DFT results

AlInS3 (No. 194); LDA; atomic volume 20 Å³ per atom